crystal & case & functional & remark & result \\
\hline
CuAu-ordered AlAs$_{2}$Ga & Ge substituting for Ga (Ge$_{\mathrm{Ga}}$), an ordered alloy & r²SCAN & this charge state isn't settled & distance between Ge and its nearest neighbor As in the 0 charge state 2.53 Å; Δr(Ge) from the lattice site, q = 0 0.05 Å \\
monoclinic arsenic telluride & Ge substituting for Te (Ge$_{\mathrm{Te}}$), on the 4i site with 3 As neighbours at a mean 2.80 Å & HSE06 & this charge state isn't settled & distance between Ge and its nearest neighbor As in the +2 charge state 2.51 Å; Δr(Ge) from the lattice site, q = +2 1.46 Å; distance between Ge and its nearest neighbor As in the -2 charge state 2.51 Å; Δr(Ge) from the lattice site, q = -2 0.24 Å \\